Simulation summary

AlN (wurtzite), Sr content 4.17% and Zr content 4.17% of cation sites, 0 GPa, Al44Sr2Zr2N48 quasirandom supercell, single configuration; r2SCAN+rVV10 (remark: this method missed its lab check); kt² 8.1 %
amorphous InGaZnO4 of low density (4.75 g/cm³), O atom (bonded to 1 In, 1 Ga and 1 Zn; 3.41 Å from the defect) at interstitial H (charge -1; as H on metal; nearest metals Ga at 1.5 Å, In at 3.0 Å, Ga at 3.2 Å, Ga at 3.4 Å and Ga at 3.5 Å); HSE06 on r2SCAN geometries (remark: such values missed their lab check; a learned potential made the glass; usually not the lowest form at this charge; the sign means little, as η is near 1); C_Q(¹⁷O) -3.93 MHz
cubic Y2O3 in Ia-3, Ir on Y's site, on the 8a site with 6 O neighbours at a mean 2.28 Å; DD-RSH-CAM (remark: spin-orbit coupling matters here, and is left out; less sure for a partly filled d or f shell; the host's gap may be too wide); charge-state transition level (-1/0) referenced to the VBM 5.39 eV; charge-state transition level (-1/0) under the CBM 1.70 eV; charge-state transition level (-2/-1) referenced to the VBM 5.94 eV; charge-state transition level (-2/-1) under the CBM 1.14 eV
solid Ga(iPr-guan)3, molecular crystal, space group P-1, 2 formula units per primitive cell, hypothetical packing copied from the In analogue; PBE0-D4//rev-vdW-DF2 (remark: the same calculation in rev-vdW-DF2 missed its lab check on differences between like compounds); static sublimation energy without vibrational contributions 121.2 kJ/mol; heat of sublimation at 298 K (approximated as static energy − 2RT) 116.3 kJ/mol; D4 vdW part of the vibrationless sublimation energy 148.2 kJ/mol
a-InGaZnO (In:Ga:Zn = 4:1:1), In atom (with a share of the trapped electrons; neighbours O at 2.12, 2.16, 2.24, 2.46 and 2.51 Å; nearest metal In at 2.81 Å; 3.75 Å from the defect) at interstitial H (charge -1; as a hydroxyl; nearest metals Ga at 2.3 Å, In at 2.4 Å, In at 2.6 Å, Zn at 2.7 Å and In at 2.7 Å); r2SCAN ΔSCF (remark: not checked against measurements; a learned potential made the glass; metals trap two of the electrons, and in HSE06 such forms are almost never as stable as charge +1; without the cell's charged background, about 0.2 eV higher per unit of positive charge); XPS chemical shift ΔE_b of the In 3d level relative to its mean in the defect-free film -0.42 eV
Ti(C4H3O6)(OH)2(H2O)⁻ (aq), distorted octahedral, singlet, ligand bound by 1 alcohol O and 2 carboxyl O, protonated at alcohol O; ligand, in any protonation state: L-tartrate; ωB97M-V/SMD//B3LYP-D4 with no outer waters; Wiberg bond order from Ti to the ligand's alcohol O 0.86; minimum Wiberg bond order between Ti and a carboxyl O of the ligand 0.36; maximum bond order (Wiberg) between Ti and a coordinated carboxyl O 0.37; lowest Ti–OH WBI 0.95; largest Wiberg index between titanium and any coordinated OH⁻ 0.97; Wiberg bond index (WBI) of the Ti–water bond 0.31
R-stacked bilayer WSe2 halfway between the AbA BcB and AbA CaC stackings, compressive normal stress of 1 GPa across the layers, letters run bottom to top, capital letters denote anions; LDA (remark: not checked against measurements); energy (enthalpy) difference with respect to the AbA BcB configuration 26.36 meV per unit cell; vdW gap d_vdW (atomic plane to atomic plane) 3.094 Å
Ge(100)-(2×1), with one H on each dimer atom, band of the rock of CH3 bonded to C (the 2nd highest in wavenumber of 4 such; 3 modes per cell) at the reacting site after the step Ge-H* + Hf(NEtMe)4 → Ge-Hf(NEtMe)3* + HNEtMe, 1.3 nm² cell; rev-vdW-DF2 (remark: the product may have lower forms); intensity-weighted average harmonic wavenumber 875 cm⁻¹
gas-phase dissociative ionization e⁻ + SnH(NMe2) → Sn(NMe2)⁺ + H + 2 e⁻; r2SCAN-D4//ωB97X-D3(BJ) (remark: not checked against measurements); thermochemical onset at 0 K 9.05 eV
a-Si3N4 with 4.3 NH2 sites and 4.3 NH sites per nm² of surface, surface Si atom (bonded to 3 N, and to N of the adsorbate; 1.3 Å below the adsorbate-free surface's top heavy atom) beside intact adsorbed ZrCp(NMe2)3, surface concentration Γ = 0.86 nm⁻²; r2SCAN ΔSCF on r2SCAN+rVV10 geometries (remark: its lab check passed, but had no case like this; one small patch, and a learned potential made the glass; the surface is metastable, as it has a lower form; partly dissociated, with a bond stretched by over 18%; a bond of the surface opens); Si 2p3/2 XPS binding energy referred to the vacuum level of the surface before adsorption and calibrated to a single measured peak 106.02 eV; Si 2p3/2 binding energy shift relative to the substrate peak 0.79 eV; Si 2p3/2 initial-state shift vs. the substrate line 0.74 eV; Si 2p3/2 final-state shift vs. the substrate line 0.05 eV
an isolated pair of neutral Xe and Re atoms, lowest electronic state found, head-on collision, by centre-of-mass energy; scalar-relativistic LDA (remark: not checked against measurements; lacks spin-orbit coupling, which matters here); minimum approach distance at an energy of 1 eV 2.409 Å; minimum approach distance at an energy of 3 eV 2.138 Å; minimum approach distance at an energy of 10 eV 1.841 Å; minimum approach distance at an energy of 30 eV 1.574 Å; minimum approach distance at an energy of 100 eV 1.279 Å
adsorbate-free Ir(111), C atom (bonded to 3 H and Al, and to Ir of the surface) of intact adsorbed AlMe2(OiPr), surface concentration Γ = 0.98 nm⁻²; r2SCAN on r2SCAN+rVV10 geometries (remark: partly dissociated, with a bond stretched by over 18%); ground-state partial charge on C from Bader analysis -0.37 e; Bader charge of C with the core hole (hole charge included) -1.20 e; extra electrons in the adsorbate's Bader volumes with the core hole relative to the ground state (overestimate of charge transfer) 0.68
ordered In0.75Al0.25As in P-43m, No. 215, Co_Al center, ordered alloy; r2SCAN+rVV10 with HSE06 band edges (remark: not converged with the cell's size; spin-orbit coupling matters here, and is left out; less sure for a partly filled d or f shell; this method missed its lab check); charge-state transition level (-1/0) referenced to the VBM 0.14 eV; charge-state transition level (-1/0) under the CBM 0.90 eV
gas-phase reaction Al(CH3CH(CH2)CH3)3 → Al(CH3CH(CH2)CH3)2(CH3) + CH3CHCH2; PBE0-D3(BJ) (remark: the same calculation in ωB97M-V missed its lab check on main-group barriers); Eyring activation enthalpy at 298 K (single step) 146.0 kJ/mol; entropy of activation at 298 K and 1 bar for a single step -1 J/(mol K)
MoO2Cl2* → MoOCl2* + O* on Mo(321) already carrying 10.8 × 10¹⁴ H adatoms/cm², cell cross-section 1.11 nm^2; harmonic transition-state theory on optB88-vdW//rev-vdW-DF2 (remark: the same calculation in rev-vdW-DF2 missed its lab check on clean surfaces' barriers; a pose with a barely broken bond is lower; an adsorbed state may be short-lived; it may split as it lands; the layer rearranges into a higher form than its reference, and a lower one may exist; may be too fast, as any rise to the separated fragments isn't counted); log10 of the forward rate constant in s⁻¹ at 200 °C 8.6; log10 of the forward rate constant in s⁻¹ at 300 °C 9.5; log10 of the forward rate constant in s⁻¹ at 400 °C 10.0
gas-phase reaction SiH3(SH) → SiH2 + H2S; transition-state theory on PBE0-D3(BJ) (remark: not checked against measurements; the saddle lies below the separated products); common logarithm of the unimolecular rate coefficient in the high-pressure limit (s⁻¹), 200 °C -14.6; common logarithm of the unimolecular rate coefficient in the high-pressure limit (s⁻¹), 300 °C -9.1; common logarithm of the unimolecular rate coefficient in the high-pressure limit (s⁻¹), 400 °C -5.7